- loss of one H atom from adsorbed CH₃NH₂ to the Co/Si-terminated CoSi(100) surface, leaving CH₃NH* and H*: rev-vdW-DF2 (remark: this method missed its lab check) activation energy from the adsorbed reactant 1.13 eV, ETS − E(gas-phase reactant) -0.31 eV